First-principles data

Within DFT (LDA), Sc₆PAs₅ (C2/m) is found to have a theoretical band gap of 0.0 eV.